{"formula": "monoclinic ordered Si0.5Ge0.5", "sg": "Pm, #6", "xc": "PW91", "remark": "doubtful: it includes the strain energy of another functional's geometry", "formation energy [eV/atom]": 0.02}
{"formula": "rhombohedral NaLaO2", "sg": "R-3m, #166", "xc": "revPBE+D3(BJ)", "computed widest gap in the density of states around E_F [eV]": 4.178, "computed ε(lowest unoccupied) − ε(highest occupied) [eV]": 4.178}
{"formula": "monoclinic ordered WSe1.25S0.75", "sg": "Cm, #8", "case": "neutral S vacancy (site 3 of 3), 24-site supercell, all Δμ = 0 relative to the elemental phases", "xc": "LDA", "remark": "doubtful: it includes the strain energy of another functional's geometry", "formation enthalpy [eV]": 4.09}
{"formula": "orthorhombic TiO2", "sg": "Pnma, #62", "observed": "TiO2 (phase not stated): band gap 3.0 eV (bulk)", "xc": "HSE06", "computed widest gap in the density of states around E_F [eV]": 4.507, "computed ε(lowest unoccupied) − ε(highest occupied) [eV]": 4.507}